Calculated properties

According to r2SCAN, Si(001)/TiN(001) heterointerface with Sb atoms occupying Si sites (0.67×10¹⁴ per cm²) (remark: a nearly equal site gives another shift; the reference site may not be converged; an idealized interface; this method failed its lab check) has a segregation energy from bulk Si of -1.07 eV.
At the HSE06 level, P_Si substitutional impurity at the NiSi(010)∥Si(001) interface (1.69×10¹⁴ per cm²) (remark: an idealized interface; the same calculation in r2SCAN failed its lab check) shows a segregation energy from bulk Si of -0.83 eV, a dopant energy at the interface relative to that in bulk NiSi of -0.66 eV, a solute partitioning energy from silicon into NiSi of -0.17 eV and an electron Schottky barrier height shift, doped minus undoped of -0.08 eV.